First-principles data

[r2SCAN] LaGa3Al (space group I4mm), (100) surface, film 6.7 angstroms in thickness: surface energy per unit area = 0.73 J m-2
[r²SCAN+rVV10] BaScAgS2Se (space group Cmcm), (110) surface, film 3.8 angstroms in thickness: ionization potential = 4.65 eV